Simulation summary

Ag2CdSiS2Se2 (#42), (110) surface plane, 8.5 Å film by PBEsol+D3 => calculated band gap 0.28 eV
Sc5Ga2N7 (C2/m), (001) surface, 13.7 Å film by hybrid DFT (HSE06) => average nearest-neighbour interatomic distance 2.089 Å, film thickness measured between the outermost atomic centers 12.53 Å, smallest interatomic separation 2.011 Å
ZrGe3O8 (P2) by SCAN => average electron effective mass 0.38 m_0
MnFe2Ge3 (Cmmm) by r2SCAN+rVV10 => electronic DOS in a window of about ±0.4 eV centered on the Fermi energy 0.527 states/eV per atom, spin polarization near the Fermi level 13.74 %, largest on-site spin moment 2.747 Bohr magnetons